We ran HSE on a Nb–F defect pair (Nb_Zr–F_i) in monoclinic ZrO2 (charge -1, spin 1/2, about C1 symmetry, nucleus: Zr with 7 O at 2.06 to 2.24 Å, 3.42 Å from the atom with the most spin) (remark: hardly checked against measurements for such a metal; the isotropic part lacks core polarization) and found that its ⁹¹Zr anisotropic hyperfine coupling constant b (A∥ = a + 2b) is 0.46 MHz.